Simulation summary

## a-InGaZnO (In:Ga:Zn = 5:1:6), O atom (bonded to 2 In and 1 Ga; 3.94 Å from the defect) at an O vacancy holding one H (charge -1; as H on metal; the missing O was bonded to 2 In and 2 Zn; nearest metals Zn at 1.8 Å, In at 2.0 Å, Zn at 2.3 Å, In at 2.7 Å and In at 3.7 Å)
LAK on r²SCAN geometries results
remark: such values missed their lab check; a learned potential made the glass; it may ionize in a larger cell; metals trap two of the electrons, and in HSE06 such forms are almost never as stable as charge +1
¹⁷O quadrupole coupling constant (C_Q): 3.05 MHz

## a-InGaZnO (In:Ga:Zn = 5:1:3), O atom (neighbours Ga at 1.87 Å (which has 3 O), In at 2.14 Å (6 O), In at 2.32 Å (5 O); 3.74 Å from the defect) at an O vacancy holding one H (charge -1; as H on metal; the missing O was bonded to 1 Ga and 2 Zn; nearest metals Zn at 2.0 Å, Zn at 2.0 Å, Ga at 2.1 Å, In at 2.6 Å and Ga at 3.3 Å)
LAK on r²SCAN geometries results
remark: such values missed their lab check; a learned potential made the glass; metals trap two of the electrons, and in HSE06 such forms are almost never as stable as charge +1
¹⁷O quadrupole coupling constant (C_Q): 2.39 MHz
EFG asymmetry parameter η: 0.75

## a-InGaZnO (In:Ga:Zn = 1:1:2), O atom (bonded to 1 In and 3 Zn; 3.02 Å from the defect) at interstitial H (charge -1; as a hydroxyl; nearest metals Zn at 2.5 Å, In at 2.6 Å, Zn at 2.6 Å, Zn at 2.9 Å and Zn at 3.0 Å)
LAK on r²SCAN geometries results
remark: such values missed their lab check; a learned potential made the glass; it may ionize in a larger cell; metals trap two of the electrons, and in HSE06 such forms are almost never as stable as charge +1; includes a lasting rearrangement of the glass
¹⁷O quadrupole coupling constant (C_Q): -4.74 MHz

## amorphous InGaZnO4 with a low mass density of 4.75 g cm⁻³, O atom (bonded to 1 In, 1 Ga and 1 Zn at 1.81 to 2.05 Å), no defects, quench #1
r2SCAN meta-GGA results
remark: such values missed their lab check; a learned potential made the glass; the sign means little, as η is near 1
¹⁷O quadrupole coupling constant (C_Q): -4.97 MHz
EFG asymmetry parameter η: 0.91